Simulation summary

Within PBEsol, Cu5W (space group Amm2) (-4.5% biaxial strain in the (100) plane) is found to have a calculated band-gap energy of 0.00 eV.
Se3Ti2 (space group R-3m) (+2% uniaxial strain along [11-20]) was studied in optB88-vdW, where its calculated band-gap energy equals 0.00 eV.
Within HSE06, BaFeS2O8 (space group P-3m1) (+1.5% uniaxial strain along [0001], other dimensions held) is found to have a calculated band-gap energy of 3.85 eV.
ordered Cd0.75Zn0.25S0.75Te0.25 (space group P3m1) (at 3 GPa) was studied in HSE06, where its calculated band-gap energy equals 0.67 eV.